Simulation summary

## (0001)-oriented hexagonal PtCu3 surface (#194), 8.4 Å film
r2SCAN+SOC results
surface energy σ: 1.60 J m⁻²